Simulation summary

tetragonal CaGe2Ni2(001) surface in I4/mmm, No. 139 (terminated by a half layer of Ca over Ge) was studied in DFT (r2SCAN), where its specific surface energy equals 1.2 J m-2. hexagonal BCo6Si2(0001) surface in P-62m, No. 189 (terminated by a half layer of Co3B over Co3Si2) was studied in DFT (r2SCAN), where its specific surface energy equals 2.5 J m-2. The (100) surface of Mg2Cd3Se5 in I-4m2 (ending in Mg2Cd3Se5 over Mg2Cd3Se5) was studied in r2SCAN+rVV10, where its specific surface energy equals 0.5 J m-2. Within DFT (r2SCAN), orthorhombic O15S2Sb6(100) surface in Ccc2, No. 37 (terminated by O over O, S, SbO, O, O, O, Sb, Sb and O) is found to have a specific surface energy of 0.3 J m-2. hexagonal H7Mg3Mn(21-30) surface in P63/mmc, No. 194 (terminated by a half layer of H over 2 H (out of Mg2H3), Mg2H (out of Mg2H3), a half layer of H and Mg2Mn2) was studied in DFT (r2SCAN), where its specific surface energy equals 0.7 J m-2. Within r2SCAN+U, monoclinic Mn2O6SbV(10-1) surface in P21/c, No. 14 (terminated by a half layer of O over a half layer of O and O) is found to have a specific surface energy of 1.0 J m-2. orthorhombic Al4CeNi(001) surface in Cmcm, No. 63 (terminated by a half layer of Al over Al and CeNiAl) was studied in DFT (r2SCAN), where its specific surface energy equals 1.6 J m-2. Within DFT (r2SCAN), TiNiSi-type AlPdY(001) surface (terminated by Y over Pd) is found to have a specific surface energy of 1.5 J m-2.